{"formula": "Sr₃Ga₂O₆", "sg": "I4/mmm", "xc": "DFT (r2SCAN)", "ΔEf [eV per atom]": -2.7}
{"formula": "ordered In₀.₅Al₀.₅Sb", "sg": "R3m", "xc": "r2SCAN+rVV10", "remark": "doubtful: it includes the strain energy of another functional's geometry", "ΔEf [eV per atom]": -0.2}
{"formula": "GaAl₄BP₆", "sg": "Cm", "xc": "DFT (PBEsol)", "ΔEf [eV per atom]": -0.4}
{"formula": "In₂Ga₃P₄As", "sg": "Cm", "xc": "r2SCAN+SOC", "remark": "doubtful: it includes the strain energy of another functional's geometry", "ΔEf [eV per atom]": -0.4}
{"formula": "Fe₅Ni₇", "sg": "C2/m", "xc": "WC", "remark": "doubtful: it includes the strain energy of another functional's geometry", "ΔEf [eV per atom]": 0.0}
{"formula": "Ti₃Cu₆Al", "sg": "Amm2", "xc": "PET-OMat-S (machine-learned potential)", "ΔEf [eV per atom]": -0.1}
{"formula": "ZnCdSi₂As₄", "sg": "I4̄", "xc": "DFT (PBEsol)", "ΔEf [eV per atom]": -0.1}
{"formula": "MnPt4Ni4", "sg": "I4/mmm", "xc": "DFT (r2SCAN)", "ΔEf [eV per atom]": -0.2}
{"formula": "CaCuSn", "sg": "P6̄2m", "xc": "r2SCAN+D3(BJ)", "ΔEf [eV per atom]": -0.4}
{"formula": "Co₃NiSe₇S", "sg": "Cm", "xc": "rVV10", "ΔEf [eV per atom]": -0.3}
{"formula": "SrCuAs", "sg": "P6̄m2", "xc": "vdW-DF2", "remark": "doubtful: it includes the strain energy of another functional's geometry", "ΔEf [eV per atom]": -0.8}
{"formula": "Sc₄ZrTi₃Co₈", "sg": "Pm3̄m", "xc": "DFT (r2SCAN)", "remark": "doubtful", "ΔEf [eV per atom]": -0.4}